Calculated properties

Crystal & System & Theory & Remark & Result \\
\hline
CH$_3$ adsorbate on Ru(10$\bar{1}$5) with a preadsorbed chd density of 1.2 nm⁻² & 1.69 nm² cell, chd: 1,3-cyclohexadiene & r2SCAN+rVV10//rev-vdW-DF2 & the same calculation in rev-vdW-DF2 missed its lab check on clean surfaces & adsorption energy, with more negative values meaning stronger binding -2.41 eV \\
aqueous Ge–O cleavage reaction between F⁻ and Ge(OH)$_3$-OSiH$_3$ (a molecular model of the oxide of SiGe) & 4 extra explicit H2O, [etchant] = 1 M, associative pathway & ωB97M-V/SMD//B3LYP-D4 & this method missed its lab check & ΔG‡ component at 25 °C from the electronic energy in vacuum 81.2 kJ/mol; implicit solvation contribution to the free energy barrier at 25 °C -17.8 kJ/mol; ZPE part of the Gibbs barrier (25 °C) -5.8 kJ/mol; finite-temperature enthalpy correction to the Gibbs free energy barrier (without ZPVE) at 25 °C -1.7 kJ/mol; entropic contribution (−TΔS‡) to the Gibbs free energy of activation at 25 °C 2.5 kJ/mol \\